Calculated properties

Compound	Symmetry	System	Theory	Modulus of elasticity in shear [GPa]	Elastic modulus (E) [GPa]
Be₂Si₂Y	I4/mmm	no spin	r2SCAN	22	60